First-principles data

compound; space group; system; method; remark; result
CdCN2; R-3m, No. 166; +1.5% [11-20] uniaxial strain; r2SCAN; without LO-TO splitting; highest-frequency Γ mode without LO–TO splitting 2037 cm⁻¹
PtAg5; P-6m2, No. 187; -; PBEsol; -; formation energy from the elements 0.00 eV atom⁻¹
Sc2Au2CdCu; I4/mmm, No. 139; -; r2SCAN; -; electronic DOS in a window of about ±0.4 eV centered on the Fermi energy 0.298 states/eV per atom
ScAgCuSi; F-43m, No. 216; -; PET-MAD-S 1.6 (machine-learned potential); -; mean atomic volume 15.5 Å^3/atom